Simulation summary

| Compound | Space group | Case | Functional | Remark | Result |
|---|---|---|---|---|---|
| Si2N2O | No. 36 | Ga_i center, in the lowest-energy configuration along its migration path | HSE | not checked against measurements | P_min (q = +1, EF at VBM), lowest principal value of the elastic dipole tensor Pij (P > 0 for expansion) 4.5 eV; intermediate principal double-force moment of the defect (elastic dipole, positive = expansive), charge +1, Fermi level at the top of the valence band 4.5 eV; maximum eigenvalue of the elastic dipole tensor Pij for q = +1 and EF = E_VBM (positive = expansive) 10.1 eV |
| monoclinic ZrO2 | - | nearest-neighbor H_i–V_Zr pair, most stable configuration of each charge state | HSE | not checked against measurements | P_min (q = -3, EF at VBM), lowest principal value of the elastic dipole tensor Pij (P > 0 for expansion) -0.4 eV; intermediate principal double-force moment of the defect (elastic dipole, positive = expansive), charge -3, Fermi level at the top of the valence band 4.2 eV; maximum eigenvalue of the elastic dipole tensor Pij for q = -3 and EF = E_VBM (positive = expansive) 15.6 eV |
| ordered Hf0.5Zr0.5O2 | No. 7 | nearest-neighbor V_O–V_O pair, ordered phase of the alloy, minimum-energy defect configuration at each q | r²SCAN | not checked against measurements | P_min (q = +2, EF at VBM), lowest principal value of the elastic dipole tensor Pij (P > 0 for expansion) -7.8 eV; intermediate principal double-force moment of the defect (elastic dipole, positive = expansive), charge +2, Fermi level at the top of the valence band -2.0 eV; maximum eigenvalue of the elastic dipole tensor Pij for q = +2 and EF = E_VBM (positive = expansive) 1.2 eV |
| Ge | - | In_i center, in the lowest-energy configuration along its migration path | GGA-PBEsol | a rival form or path lies close; the same calculation in r2SCAN missed its lab check | P_min (q = +1, EF at VBM), lowest principal value of the elastic dipole tensor Pij (P > 0 for expansion) 10.8 eV; intermediate principal double-force moment of the defect (elastic dipole, positive = expansive), charge +1, Fermi level at the top of the valence band 10.8 eV; maximum eigenvalue of the elastic dipole tensor Pij for q = +1 and EF = E_VBM (positive = expansive) 15.9 eV |
| InGaZnO4 | No. 10 | V_In center, cation-ordered structure, lowest-energy configuration for each charge state | r²SCAN | not checked against measurements | P_min (q = -3, EF at VBM), lowest principal value of the elastic dipole tensor Pij (P > 0 for expansion) -3.1 eV; intermediate principal double-force moment of the defect (elastic dipole, positive = expansive), charge -3, Fermi level at the top of the valence band 1.5 eV; maximum eigenvalue of the elastic dipole tensor Pij for q = -3 and EF = E_VBM (positive = expansive) 2.6 eV |
| α-Al2O3 | - | As_Al center, most stable configuration of each charge state | r²SCAN | not checked against measurements | P_min (q = +2, EF at VBM), lowest principal value of the elastic dipole tensor Pij (P > 0 for expansion) -1.0 eV; intermediate principal double-force moment of the defect (elastic dipole, positive = expansive), charge +2, Fermi level at the top of the valence band -1.0 eV; maximum eigenvalue of the elastic dipole tensor Pij for q = +2 and EF = E_VBM (positive = expansive) 15.3 eV |
| AlN | - | Ru_Al center, most stable configuration of each charge state | HSE | not checked against measurements | P_min (q = +1, EF at VBM), lowest principal value of the elastic dipole tensor Pij (P > 0 for expansion) 2.8 eV; intermediate principal double-force moment of the defect (elastic dipole, positive = expansive), charge +1, Fermi level at the top of the valence band 2.8 eV; maximum eigenvalue of the elastic dipole tensor Pij for q = +1 and EF = E_VBM (positive = expansive) 7.4 eV |
| GaN | - | Zn_i center, in the lowest-energy configuration along its migration path | r²SCAN | a rival form or path lies close; not checked against measurements | P_min (q = +2, EF at VBM), lowest principal value of the elastic dipole tensor Pij (P > 0 for expansion) 11.6 eV; intermediate principal double-force moment of the defect (elastic dipole, positive = expansive), charge +2, Fermi level at the top of the valence band 18.4 eV; maximum eigenvalue of the elastic dipole tensor Pij for q = +2 and EF = E_VBM (positive = expansive) 18.4 eV |
| zircon-type ZrSiO4 | - | La_Zr center, most stable configuration of each charge state | HSE | not checked against measurements | P_min (q = -1, EF at VBM), lowest principal value of the elastic dipole tensor Pij (P > 0 for expansion) 24.4 eV; intermediate principal double-force moment of the defect (elastic dipole, positive = expansive), charge -1, Fermi level at the top of the valence band 24.4 eV; maximum eigenvalue of the elastic dipole tensor Pij for q = -1 and EF = E_VBM (positive = expansive) 26.2 eV |
| C | Fd-3m | B on C's site next to interstitial H, in its lowest form at each charge | HSE | the pair may not be bound | P_min (q = -2, EF at VBM), lowest principal value of the elastic dipole tensor Pij (P > 0 for expansion) 8.5 eV; intermediate principal double-force moment of the defect (elastic dipole, positive = expansive), charge -2, Fermi level at the top of the valence band 8.7 eV; maximum eigenvalue of the elastic dipole tensor Pij for q = -2 and EF = E_VBM (positive = expansive) 47.1 eV |
| 3C-SiC | - | nearest-neighbor B_Si–B_Si pair, most stable configuration of each charge state | HSE | not checked against measurements | lowest principal elastic dipole moment at charge 0 (positive sign: defect expands the lattice) -21.1 eV; middle principal value of the elastic dipole tensor Pij at q = 0 (positive = expands the crystal) -16.7 eV; P1 in the 0 charge state (elastic dipole principal values ordered P1 ≥ P2 ≥ P3, positive for dilatation of the crystal) -4.9 eV |
| ferroelectric orthorhombic HfO2 | - | nearest-neighbor H_i–N_O pair, most stable configuration of each charge state | r²SCAN | not checked against measurements | P_min (q = -2, EF at VBM), lowest principal value of the elastic dipole tensor Pij (P > 0 for expansion) 1.8 eV; intermediate principal double-force moment of the defect (elastic dipole, positive = expansive), charge -2, Fermi level at the top of the valence band 10.5 eV; maximum eigenvalue of the elastic dipole tensor Pij for q = -2 and EF = E_VBM (positive = expansive) 15.7 eV |
| alpha-BeO | - | V_O center, most stable configuration of each charge state | DD-r2SCAN | not checked against measurements | P_min (q = +1, EF at VBM), lowest principal value of the elastic dipole tensor Pij (P > 0 for expansion) 0.5 eV; intermediate principal double-force moment of the defect (elastic dipole, positive = expansive), charge +1, Fermi level at the top of the valence band 0.5 eV; maximum eigenvalue of the elastic dipole tensor Pij for q = +1 and EF = E_VBM (positive = expansive) 6.3 eV |
| L12 Al3Sc | - | Co_Al center | RPBE | not checked against measurements | lowest principal elastic dipole moment (positive sign: defect expands the lattice) -4.1 eV; intermediate eigenvalue of the elastic dipole tensor (positive for lattice expansion) -2.8 eV; P1 (elastic dipole principal values ordered P1 ≥ P2 ≥ P3, positive for dilatation of the crystal) -2.8 eV |
| rutile GeO2 | - | nearest-neighbor H_i–As_Ge pair, most stable configuration of each charge state | DD-r2SCAN | the pair may not be bound; not checked against measurements | P_min (q = +2, EF at VBM), lowest principal value of the elastic dipole tensor Pij (P > 0 for expansion) 1.6 eV; intermediate principal double-force moment of the defect (elastic dipole, positive = expansive), charge +2, Fermi level at the top of the valence band 2.5 eV; maximum eigenvalue of the elastic dipole tensor Pij for q = +2 and EF = E_VBM (positive = expansive) 9.0 eV |
| ZnO | - | Hf_Zn center, most stable configuration of each charge state | r²SCAN | not checked against measurements | P_min (q = +2, EF at VBM), lowest principal value of the elastic dipole tensor Pij (P > 0 for expansion) 8.8 eV; intermediate principal double-force moment of the defect (elastic dipole, positive = expansive), charge +2, Fermi level at the top of the valence band 13.7 eV; maximum eigenvalue of the elastic dipole tensor Pij for q = +2 and EF = E_VBM (positive = expansive) 13.7 eV |